Simulation summary

GW (G0W0@PBE) run on trigonal ScBN2 (P3m1, no. 156) finished: computed electronic band gap = 2.9 eV